Crystal & Theory & Fraction of the CBM spin texture along a single axis (r2SCAN) [%] & Conduction-band-edge spin splitting calculated with r²SCAN [meV] & Fraction of the valence-band-edge spin texture along a single axis (r2SCAN) [%] & r²SCAN spin-splitting energy ΔE at the VBM [meV] & Energy separation between the valence-band maximum and the split-off band in r2SCAN [eV] \\
\hline
stannite Cu$_2$HgGeS$_4$ & r²SCAN with spin-orbit coupling & 50 & 0.000 & 50 & 3 & 0.065 \\